Compound, Functional, Remark, Thermodynamic threshold energy at 0 K [eV]
gas-phase dissociative ionization e⁻ + AlHEt2 → AlEt2⁺ + H + 2 e⁻, B2GP-PLYP-D3(BJ)//ωB97X-D3(BJ), not checked against measurements, 9.50
LaFCl + Cl⁺ + 2e⁻ channel in the electron ionization of gas-phase LaFCl2, r²SCAN-D4//ωB97X-D3(BJ), not checked against measurements, 18.31
gas-phase dissociative electron attachment e⁻ + MoCp(CO) → MoCp⁻ + CO, ωB97M-V//ωB97X-D3(BJ), not checked against measurements; a ground state's spin is unsure, 1.09
gas-phase dissociative electron attachment e⁻ + BMe2(OSiMe3) → BMe(OSiMe3)⁻ (rearranged) + CH3, B2GP-PLYP-D3(BJ)//ωB97X-D3(BJ), not checked against measurements, 3.06
gas-phase ion-pair dissociation e⁻ + GeCl3Br → GeCl2Br⁺ + Cl⁻ + e⁻, r²SCAN-D4//ωB97X-D3(BJ), not checked against measurements, 8.52
NCl2 + Cl⁺ + 2e⁻ channel in the electron ionization of gas-phase NCl3, r²SCAN-D4//ωB97X-D3(BJ), not checked against measurements, 14.32
gas-phase dissociative ionization e⁻ + InCl3(OMe2) → InCl3 + Me2O⁺ + 2 e⁻, r²SCAN-D4//ωB97X-D3(BJ), not checked against measurements, 10.49
gas-phase ion-pair formation e⁻ + PPhCl2 → PPhCl⁺ + Cl⁻ + e⁻, B2GP-PLYP-D3(BJ)//ωB97X-D3(BJ), not checked against measurements, 7.12